Computed values

Q: What does HSE06 on r2SCAN+rVV10 geometries give for yttrium replacing hafnium paired with a vacancy of oxygen at the 180-degree domain wall on (110) in polar orthorhombic (Pca21) Hf$_{0.5}$Zr$_{0.5}$O$_2$ (tetragonal distortion pattern reversed, polar layers aligned, cation layers alternating along c, charge state +1, defect pair at (0, 0, 0) and (0.25, -0.25, -0.25) in the nonpolar parent cell, 3-fold coordinated O site, wall area 74 Å² per pair) (remark: not checked against measurements; the defect changes its form as the wall passes; uncorrected for its images' field, which can attract the wall)?
A: The defect energy offset between the two domains, magnitude is 0.114 eV.

Task: estimate the r2SCAN+rVV10 result for V_O point defect at the 180° DW on (010) in o-HfO$_2$ (Pca2_1) (tetragonal order retained and polar layers in registry across the DW, defect charge +2, site (0.25, 0.75, 0.25) of the nonpolar reference cell, O site coordination 3, 1 defect/53 Å² of DW) (remark: not checked against measurements; uncorrected for its images' field, which can attract the wall).
Answer: defect energy offset between the two domains, magnitude 0.021 eV

Q: What does LDA on r2SCAN+rVV10 geometries give for substitutional La_Hf defect at the (100) 180° domain wall of Pca2_1 HfO$_2$ (same tetragonal distortion in both domains, no polar-layer offset, q = -1, defect at nonpolar parent coordinates (0.5, 0, 0.5), 51 Å² of DW per defect) (remark: not checked against measurements; uncorrected for its images' field, which can attract the wall)?
A: The defect energy offset between the two domains, magnitude is 0.002 eV.

Q: What does PBEsol on r2SCAN+rVV10 geometries give for substitutional Al_Hf defect at the (010) 180° domain wall of Pca2_1 Hf$_{0.5}$Zr$_{0.5}$O$_2$ (with the tetragonal pattern kept and the polar layers in register, cations ordered in planes that alternate along c, at -2% biaxial strain across the polar axis, charge -1, defect at (0, 0, 0) of the non-polar parent's cell, one defect per 53 Å² of wall) (remark: not checked against measurements; the periodic cell distorts the wall's potential step; uncorrected for its images' field, which can attract the wall)?
A: The defect energy offset between the two domains, magnitude is 0.012 eV.

Q: What does r2SCAN on r2SCAN+rVV10 geometries give for V_O point defect at the 180° DW on (010) in o-Hf$_{0.5}$Zr$_{0.5}$O$_2$ (Pca2_1) (with the tetragonal pattern kept and the polar layers in register, cations ordered in planes that alternate along c, at +1% biaxial strain across the polar axis, charge +2, defect at (0.25, 0.75, 0.25) of the non-polar parent's cell, 3-fold O site, one defect per 53 Å² of wall) (remark: not checked against measurements; the periodic cell distorts the wall's potential step; uncorrected for its images' field, which can attract the wall)?
A: The defect energy offset between the two domains, magnitude is 0.023 eV.

Task: estimate the r2SCAN on r2SCAN+rVV10 geometries result for Y in place of Zr paired with a vacancy of O at the 180° domain wall on (010) in polar orthorhombic (Pca21) ZrO2 (with the tetragonal pattern kept and the polar layers in register, charge +1, defect at (0, 0, 0) and (0.25, -0.25, 0.25) of the non-polar parent's cell, 3-fold O site, one defect per 54 Å² of wall) (remark: not checked against measurements; the defect's form is only metastable; uncorrected for its images' field, which can attract the wall).
Answer: defect energy offset between the two domains, magnitude 0.025 eV

Q: What does r2SCAN on r2SCAN+rVV10 geometries give for Al in place of Hf paired with a vacancy of O at the 180° domain wall on (100) in polar orthorhombic (Pca21) HfO2 (with the tetragonal pattern kept and the polar layers in register, charge +1, defect at (0, 0, 0) and (0.25, -0.25, 0.25) of the non-polar parent's cell, 3-fold O site, one defect per 51 Å² of wall) (remark: not checked against measurements; uncorrected for its images' field, which can attract the wall)?
A: The defect energy offset between the two domains, magnitude is 0.671 eV.